First-principles data

[rev-vdW-DF2] splitting of surface-bound SiH₄ into adsorbed SiH₃ and one hydrogen adatom on the silicon-terminated (110) face of Mo₃Si precovered with 6.7 iodine atoms per square nanometer, supercell area of 1.35 nm² (remark: this method missed its lab check on clean surfaces' barriers; the layer rearranges into a higher form than its reference, and a lower one may exist): Ea of the reverse step, with the products adsorbed apart as the reference = 0.55 eV, ETS − E(gas-phase reactant) = 0.67 eV
[harmonic transition-state theory on r2SCAN+rVV10//rev-vdW-DF2] SiH₃CH₃* → CH₃* + SiH₃* on silicon-terminated tetragonal MoSi₂(112) with 4.0 preadsorbed N(CH₃)₂/nm², supercell area of 1.24 nm² (remark: the same calculation in rev-vdW-DF2 missed its lab check on clean surfaces' barriers; the barrier may be too low, as DFT didn't follow the whole path): log₁₀ of the forward rate constant kf (s⁻¹) at 200 °C = -7.1, log₁₀ of the forward rate constant kf (s⁻¹) at 300 °C = -3.6, log₁₀ of the forward rate constant kf (s⁻¹) at 400 °C = -1.1, common logarithm of the reaction probability per surface collision from the gas phase at 300 °C, layer blocking not included = -16.2
[B3LYP-D4/C-PCM] second saddle point on the aqueous H₂O₂ oxidation pathway of the In-As bond of In(OH)₂(H₂O)-AsH₂, a cluster model of InAs, no further explicit waters, etchant at 1 mol/L, multistep oxidation; at this point: 2 H transfers: In–As distance to the leaving group = 2.640 Å, imaginary frequency magnitude = 1147 cm⁻¹
[r2SCAN+rVV10] pristine Rh(111), band of the skeletal bend at N bonded to two C and two Rh (mixed with the rock of CH3 bonded to N; symmetric Rh-N stretch of N bonded to two C and two Rh; one mode per cell) at the reacting site after the step SiMe3(NMe2) → SiMe3* + NMe2*, 1.0 nm² surface cell (remark: such values missed their lab check in r2SCAN+rVV10; the product may have lower forms): ν̃_harm = 525 cm⁻¹, harmonic freq. (deuterated, H → D) = 447 cm⁻¹
[rev-vdW-DF2] hydrogen-terminated silicon (100)-(2×1) with one hydrogen atom at each end of every dimer, band of the C-H stretch of CH2 bonded to C and N (the higher in wavenumber of 2 such; 2 modes per cell) at the reacting site after the step Si-H* + Hf(NEtMe)4 → Si-Hf(NEtMe)3* + HNEtMe, 1.2 nm² surface cell (remark: not checked against measurements; the product may have lower forms): IIR per cell (E ⊥ surface) = 2.0 km/mol
[HSE06 on r2SCAN geometries] amorphous oxide with a metal composition of In:Ga:Zn = 5:1:6, O atom (bonded to 2 In and 2 Zn; 3.69 Å from the defect) at an O vacancy holding one H (charge -1; as H on metal; the missing O was bonded to 3 In and 1 Ga; nearest metals In at 2.2 Å, In at 2.6 Å, Ga at 2.7 Å, In at 2.8 Å and In at 3.3 Å) (remark: such values missed their lab check; a learned potential made the glass; it may ionize in a larger cell; metals trap two of the electrons, and in HSE06 such forms are almost never as stable as charge +1): ¹⁷O quadrupole coupling constant (C_Q) = 1.56 MHz
[r2SCAN] hexagonal GaN, Si(Ga)-Li(Ga) pair, charge 0, Cs symmetry, local vibrational mode: the 6th highest of 11, in a phonon gap (remark: its lab check passed, but had no case like this): Δω_harm (²⁸Si→³⁰Si at defect Si) = -2.2 cm⁻¹, harmonic frequency shift on replacing the defect's ⁷Li with ⁶Li = 9.3 cm⁻¹
[DD-PBE0] Cl_O defect in a-In-Zn-O (In/Zn = 1/5), EF = EC, relative to ½Cl₂ and ½O₂, O site with Zn neighbors at 1.94, 1.94, 2.03 and 2.14 Å in the pristine host (remark: a learned potential made the glass; not checked against measurements; one site in one model; includes a lasting rearrangement of the glass): defect formation energy, q = +1 = 0.87 eV
[PBEsol ΔSCF on r2SCAN+rVV10 geometries] clean (110)-oriented GaAs surface, N atom (bonded to 2 C and Sn, and to Ga of the surface) of intact adsorbed Sn(NMe2)4, adsorption density 0.74 nm⁻² (remark: not checked against measurements; partly dissociated, with a bond stretched by over 18%): N 1s CLS w.r.t. N coordinated to 2 C and 1 Sn in a free Sn(NMe2)4 molecule = 0.28 eV
[r2SCAN with semicore states] amorphous In-Zn oxide (In:Zn = 1:3), In atom (bonded to 5 O at 2.07 to 2.26 Å), defect-free, quenched sample 7 (remark: such values missed their lab check, which had only other elements; a learned potential made the glass): indium-115 quadrupolar coupling C_Q = -208 MHz
[RPBE on rescaled r2SCAN geometries] Ta₂C (space group #164), Fᵢ defect, minimum-energy position, CN = 4 (F–Ta), via dissociation of HF into dissolved F and free H₂ (remark: not checked against measurements): dissolution energy neglecting zero-point vibrations = 2.39 eV, heat of solution with the ZPE correction calculated in r2SCAN = 2.38 eV
[PBEsol] single Zr adatom at an A step (with a square microfacet) of Ag(111) (remark: the same calculation in r2SCAN+rVV10 missed its lab check on barriers; the adatom is metastable, as it's lower once it enters or rearranges the surface; functionals disagree on its spin): terrace hopping barrier, upper terrace = 0.030 eV, barrier to adatom hopping along the ascending step edge, on the lower terrace side = 0.369 eV, E_hop for descent over the step (from the upper edge) = 0.932 eV, saddle-point energy for hopping down the step relative to the terrace-diffusion saddle point = 1.021 eV, step-edge exchange barrier for downward transport, referenced to the adatom at the upper edge = 0.020 eV, ΔEES for the exchange mechanism, ETS(descent) − ETS(terrace) = 0.110 eV